DFT results

When a (11-20)-oriented surface of AlBPN (R3m) is calculated with r²SCAN+rVV10, the ionization energy is 5.16 eV. When a (210)-oriented surface of La2BeSiO6 (Fm-3m) is calculated with DFT-r2SCAN, the ionization energy is 5.42 eV. When a (101)-oriented surface of BeSiS3 (P-42m) is calculated with DFT-r2SCAN, the ionization energy is 6.48 eV. When the (30-1) surface of Zn3Be2Te5 (C2) is calculated with DFT-r2SCAN, the ionization energy is 5.47 eV. We ran DFT-r2SCAN on the (100) surface of CaO2 (Pa-3) and found that its ionization energy is 4.25 eV. We ran DFT-r2SCAN on a (001)-oriented surface of CoFe2Te3 (Pmmn) and found that its ionization energy is 4.84 eV. We ran DFT-r2SCAN on the (11-20) surface of HgCdTe2 (P3m1) and found that its ionization energy is 5.30 eV. When a (010)-oriented surface of GdTaO3 (Amm2) is calculated with DFT-r2SCAN, the ionization energy is 3.44 eV. When a (10-1)-oriented surface of BaSnP2S6 (P2_1) is calculated with DFT-r2SCAN, the ionization energy is 5.88 eV. We ran DFT-r2SCAN on a (100)-oriented surface of TeO2 (Fdd2) and found that its ionization energy is 5.66 eV. We ran DFT-r2SCAN on the (0001) surface of LiGaN (P-3m1) and found that its ionization energy is 2.76 eV. We ran r²SCAN+U on a (110)-oriented surface of AgNiVO4 (Pnma) and found that its ionization energy is 6.80 eV. We ran DFT-r2SCAN on a (112)-oriented surface of Cs2AlTe2I (I-4m2) and found that its ionization energy is 4.51 eV. When a (100)-oriented surface of NiPd3O8 (P4_332) (NM calculation) is calculated with DFT-r2SCAN, the ionization energy is 6.41 eV. We ran r²SCAN+rVV10 on a (11-20)-oriented surface of ordered Ga0.5Al0.5Sb (R3m) and found that its ionization energy is 4.89 eV. When a (01-12)-oriented surface of Be2PH (R-3m) is calculated with DFT-r2SCAN, the ionization energy is 5.92 eV. When a (0001)-oriented surface of NaFeAlH6 (P312) (NM calculation) is calculated with r²SCAN+rVV10, the ionization energy is 2.47 eV. We ran DFT-r2SCAN on a (001)-oriented surface of Sr3Mg2CdZn3Sb6 (Pnma) and found that its ionization energy is 4.38 eV. When a (0001)-oriented surface of CsCu3O2 (P-3m1) is calculated with DFT-r2SCAN, the ionization energy is 2.10 eV. When a (001)-oriented surface of CsDySb2Te5 (Pnma) is calculated with DFT-r2SCAN (remark: 4f levels left out), the ionization energy is 5.03 eV. When a (210)-oriented surface of orthorhombic Y2TiO5 (Pnma) is calculated with DFT-r2SCAN, the ionization energy is 6.58 eV. We ran r²SCAN+rVV10 on the (01-12) surface of RhIrS3 (R-3) and found that its ionization energy is 5.51 eV. We ran DFT-r2SCAN on the (001) surface of ZnInAlO4 (P2/m) and found that its ionization energy is 6.78 eV. We ran r²SCAN+rVV10 on a (30-1)-oriented surface of Mg2Sn2As3P (C2) and found that its ionization energy is 5.31 eV.